dissociation of adsorbed Ru(CH2CHCCH2) into Ru* and CH2CHCCH2* on Ru(10-15) was studied in RPBE//rev-vdW-DF2, where its activation barrier from the adsorbed reactant equals 0.93 eV. the dissociation of adsorbed MoOBr3 into adsorbed MoBr3 and O on Mo(321) was studied in r2SCAN+rVV10//rev-vdW-DF2 (remark: the same calculation in rev-vdW-DF2 missed its lab check; further bonds break past the saddle; the top lies below the separated reactants or products), where its activation barrier from the adsorbed reactant equals 0.28 eV. Within optB88-vdW//rev-vdW-DF2, bond cleavage in Mo(OH)Cl4* yielding MoCl4* and OH* on a hexagonal MoSi2(10-11) surface terminated by Si atoms (remark: the same calculation in rev-vdW-DF2 missed its lab check; the surface itself rearranges) is found to have an activation barrier from the adsorbed reactant of 0.74 eV. the dissociation of adsorbed cyclo[CH2CHCHCHCHCH] into adsorbed C6H6 and H on the Ir(111) surface was studied in r2SCAN+rVV10//rev-vdW-DF2 (remark: the same calculation in rev-vdW-DF2 missed its lab check), where its activation barrier from the adsorbed reactant equals 0.41 eV. the conversion of one adsorbed C2H2 to 2 adsorbed CH species on the rhodium (111) surface precovered by CO at an areal density of 6.0 per nm² (1.01 nm² surface supercell) was studied in r2SCAN+rVV10//rev-vdW-DF2 (remark: the same calculation in rev-vdW-DF2 missed its lab check on clean surfaces' barriers; the slab's lower magnetic state isn't used), where its activation barrier from the adsorbed reactant equals 0.71 eV and its reverse activation barrier from the separately adsorbed products equals 1.12 eV.